Calculated properties

1. tetragonal Cs2IKO (P4/mmm, no. 123): PBEsol elastic Debye temperature 159.8 K